Calculated properties

Formula	Symmetry	Method	Volume [Å³/atom]
Sc2O	I41/amd, tetragonal	r2SCAN meta-GGA	15.5
half-Heusler TaIrSn	-	r2SCAN+rVV10	19.6
Mo2Re2CN	P-6m2, hexagonal	r2SCAN meta-GGA	11.7
ReTeSe	F-43m, cubic	r2SCAN+rVV10	22.3